Simulation summary

With PBEsol+U, we obtain for Cs3ReO4 (I-42m) a calculated band gap of 1.6 eV.

With rSCAN, we obtain for AlF₆La (Fm3̄m, cubic) (-1% uniaxial strain along [110]) a calculated band gap of 7.3 eV.